[r2SCAN] monoclinic Nd2(CN2)S2 [C2/m]: electron density of states mass = 3.2 m_e, effective density of conduction states at 300 K = 1.4e+20 per cm³, distance to the next conduction band = 0.61 eV, hole mass = 1.5 m_e, hole density of states mass = 4.9 m_e, effective density of valence states at 300 K = 2.7e+20 per cm³
[r2SCAN shifted to the HSE06 gap] trigonal SrPaMoO6 [P-31c]: refractive index at 589 nm (across c) = 2.15, refractive index at 589 nm (along c) = 1.66
[r2SCAN] ScIr2Sn2 [Pmmn]: elastic constant (C11) = 237 GPa, elastic constant (C12) = 109 GPa, elastic constant (C13) = 129 GPa, elastic constant (C22) = 238 GPa, elastic constant (C23) = 95.1 GPa, elastic constant (C33) = 231 GPa
[r2SCAN] orthorhombic Bi3O2F5 [Pnma]: field gradient Vzz (O) = 2.11 ×10²¹ V/m², field gradient's asymmetry (O) = 0.99, quadrupole coupling size (O) = 1.31 MHz, highest NQR line (O) = 0.346 MHz
[r2SCAN+U] inverse trirutile V2WO6: distance to the next valence band of its spin = 0.00 eV
[r2SCAN+rVV10] triclinic C14H12N4O4 [P-1]: volume = 9.6 Å³ per atom
[r2SCAN+U] orthorhombic Na2CaMoF8 [Pmmm]: energy above hull = 40 meV/atom, density = 3.73 g/cm³
[r2SCAN] trigonal Cs3LaNb2O8 [P-3m1]: electrons per atom (filled shells, Nb 4d) = 2.8, band centre from the valence band top (filled shells, Nb 4d) = -2.31 eV, electrons per atom (filled shells, O 2p) = 4.9, band centre from the valence band top (filled shells, O 2p) = -1.19 eV
[r2SCAN] Cu4SiP8 [I41/a]: gap slope with pressure = 16.1 meV/GPa, computed gap slope with log volume = -1.54 eV, computed least direct gap slope with log volume = 0.55 eV, hydrostatic bulk modulus = 95.7 GPa
[r2SCAN] rhombohedral Sc4In3 [R-3]: log moment slope with log volume = 0.37, hydrostatic bulk modulus = 70.6 GPa
[r2SCAN+U] Cr2VO6 [P42/mnm]: site moments (Cr) = 2.09 μB, site moments (V) = 0.41 μB
[r2SCAN+U+rVV10] monoclinic FeGeF4 [C2/c]: volume = 13.9 Å³ per atom